Computed values

When Li12Sb3As [Pm-3m] is calculated with HSE06 (remark: doubtful: it includes the strain energy of another functional's geometry), the energy of mixing from Li3Sb and Li3As in the Fm-3m structure is 9.137 meV/atom.